Calculated properties

* one Cl atom on free-standing monolayer h-BN with a four-atom hole (one N and its three neighbours) whose 6 rim atoms are replaced by O: r2SCAN+rVV10 (remark: r2SCAN+rVV10 missed the one such barrier measured; a trap on the path costs more to leave; the atom probably desorbs more easily than it passes) barrier to pass through the sheet from where it lands 1.18 eV
* atomic hydrogen (one atom) on freestanding 1L 1H-MoS2 with one vacancy in the top S sublayer: r2SCAN+rVV10 (remark: r2SCAN+rVV10 missed the one such barrier measured) barrier to pass through the sheet from where it lands (from above) 2.09 eV, barrier to pass through the sheet from where it lands (from below) 0.80 eV, energy relative to the free atom (at the transition state for passing through) -0.60 eV, energy relative to ½ H2 (at the transition state for passing through) 1.73 eV, energy relative to an adatom on the pristine sheet (at the transition state for passing through) 0.16 eV
* one Pb atom on a perfect, vacancy-free 1H-MoSe2 ML sheet (freestanding): HSE06+rVV10 on r2SCAN+rVV10 geometries (remark: not checked against measurements; assumes that the spin changes freely) barrier to pass through the sheet from where it lands 4.88 eV
* one zinc atom on free-standing monolayer 1H-MoTe2 with one molybdenum vacancy: r2SCAN+rVV10 (remark: not checked against measurements; a trap on the path costs more to leave) barrier to pass through the sheet from where it lands 0.41 eV
* one Ga atom on free-standing monolayer 1H-WS2 with two neighbouring empty S columns: HSE06+rVV10 on r2SCAN+rVV10 geometries (remark: not checked against measurements) barrier to pass through the sheet from where it lands 1.83 eV
* one Cd atom on a substrate-free GaS single layer with an isolated S vacancy in the uppermost S plane: rev-vdW-DF2 on r2SCAN+rVV10 geometries (remark: not checked against measurements) barrier to pass through the sheet from where it lands (from above) 2.06 eV, barrier to pass through the sheet from where it lands (from below) 1.94 eV
* single Sc atom on free-standing graphene with a double vacancy in its 555-777 reconstruction: r2SCAN+rVV10 (remark: not checked against measurements) barrier to pass through the sheet from where it lands 5.09 eV
* one Ca atom on substrate-free monolayer 1H-WSe2 with a W-centred vacancy complex that includes all six Se neighbours, three from each face: RPBE on r2SCAN+rVV10 geometries (remark: not checked against measurements; the empty opening is metastable; leaving the opening costs more) barrier to pass through the sheet from where it lands 0.06 eV
* one Cs atom on free-standing monolayer h-BN with a 21.8° tilt boundary of pentagons and heptagons, with N-N bonds: HSE06+rVV10 on r2SCAN+rVV10 geometries (remark: not checked against measurements; from below, a trap on the path costs more to leave) barrier to pass through the sheet from where it lands (from above) 10.18 eV, barrier to pass through the sheet from where it lands (from below) 10.17 eV
* free-standing monolayer 1T-PtSe2 with one Pt vacancy and one adsorbed Ga atom: r2SCAN+rVV10 (remark: not checked against measurements; a trap on the path costs more to leave; from below, a trap on the path costs more to leave; leaving the opening costs more) barrier to pass through the sheet from where it lands (from above) 0.03 eV, barrier to pass through the sheet from where it lands (from below) 1.49 eV
* one Pb atom on free-standing monolayer 1H-NbS2 with two S vacancies, one in each face and as close as they can be: r2SCAN+rVV10 on rev-vdW-DF2 geometries (remark: not checked against measurements; noisy, as this method makes the sheet falsely magnetic) barrier to pass through the sheet from where it lands 2.56 eV
* 1T-HfS2 monolayer, free-standing, with adjacent upper-face and lower-face S vacancies at minimum separation and one Pb atom: rev-vdW-DF2 on r2SCAN+rVV10 geometries (remark: not checked against measurements; assumes that the spin changes freely) barrier to pass through the sheet from where it lands 1.31 eV